## interstitial O in amorphous InGaZnO4 (cooling rate of 3 × 10¹² K/s), at a site where it rests at charge 0 as a peroxide ion, with O bonded to Ga at 2.06 Å, In at 2.37 Å, In at 2.44 Å, and O bonded to Ga at 1.86 Å, In at 2.44 Å, Fermi level at the conduction band minimum, against ½O2
HISS results
remark: a learned potential made the glass; not checked against measurements, and a related check on crystals missed; a single hole may be bound too weakly; one site in one model
E^f (q = -1): -0.16 eV